First-principles data

a bilayer of MoSiGeN4 (N-Si-N-Mo-N-Ge-N from the bottom) on WSi2N4 in AbBcBbA AbBcBbA stacking, sites lettered from the bottom, anions in capitals, strained to a common lattice | optB86b-vdW (remark: not checked against measurements) | energy relative to AbBcBbA BcCaCcB stacking 61.65 meV per unit cell | d_int (distance between the layers' facing atomic planes) 3.478 Å | potential step ΔV (upper minus lower vacuum) -567.4 mV